crystal  symmetry  case  method  remark  result  observed
SrIrGe2  R-3m, no. 166  biaxially strained by +2.25% in the (0001) plane, cell otherwise fixed  HSE06  -  density of states within about 0.2 eV of the Fermi energy 0.578 states/eV per atom; Fermi-surface average of vF 4.385 10⁵ m/s; strain energy per atom 17.62 meV atom⁻¹; avg. in-plane stress (+ = tension) 5.434 GPa  -
Pt5Cd  Cmmm, no. 65  -  LDA  -  calculated VBM–CBM gap 0.00 eV  -
BaSrPd2Ga2  P-3m1, no. 164  -  HSE06  -  formation enthalpy -0.68 eV atom⁻¹  -
CaAg2GeSi  I4mm, no. 107  -  PBEsol  -  single-crystal elastic constant C33 149.6 GPa; single-crystal elastic constant C44 42.01 GPa; free-carrier plasma energy averaged over all directions 5.499 eV; Drude ħω_p (ab-plane component) 5.075 eV; c-axis unscreened plasma energy 6.261 eV; bulk resistivity × MFP, directional mean 14.80 10⁻¹⁶ Ω m²  -
WC-type NbN  -  under 2.5 GPa pressure  r2SCAN+rVV10  -  density of states within about 0.2 eV of the Fermi energy 0.091 states/eV per atom  -
ZrRhNiGa  F-43m, no. 216  -  r2SCAN+rVV10  -  density of states within about 0.2 eV of the Fermi energy 0.716 states/eV per atom; Fermi-surface average of vF 3.682 10⁵ m/s  -
Ir2Ni2GeSi  P4mm  -  rev-vdW-DF2  -  formation enthalpy -0.30 eV atom⁻¹  -
Pb2SnSSe2  Imm2, no. 44  -  PBEsol  without LO-TO splitting  top zone-centre optical mode 175 cm⁻¹  -
Cs2HgClBr3  Immm, no. 71  under biaxial strain of +1% in the (100) plane  AM05  -  calculated minimum direct band gap 2.032 eV  -
SnF3  C2/m, no. 12  -  r2SCAN+D3(BJ)  -  atomic volume 12.7 Å3/atom  -
Co4HfNbSi4  Cmmm, no. 65  with the lattice vectors of Co4HfZrSi4  HSE06  -  density of states within about 0.2 eV of the Fermi energy 0.315 states/eV per atom  -
3R-WS2  R3m, no. 160  shear strain of +6.75% between the [11-20] and [0001] directions  GFN1-xTB (tight binding)  doubtful: it relaxed to a cell whose proportions differ from the given one's by over 8%  calculated VBM–CBM gap 1.76 eV  unstrained WS2 (3R, R3m): optical gap = 2.07 eV